{"compound": "rhombohedral STO", "space_group": "R3̄c, #167", "system": "neutral V_{O} center, 40-atom cell, from the pure elements", "method": "MACE-MPA-0 (machine-learned potential)", "remark": "doubtful", "formation energy [eV]": 4.87}
{"compound": "cubic PtZn₃", "space_group": "Pm3̄m, #221", "system": "neutral Zn_{Pt} center, 32-atom cell, Pt-rich", "method": "DFT-PBEsol", "remark": "doubtful", "formation energy [eV]": 2.03}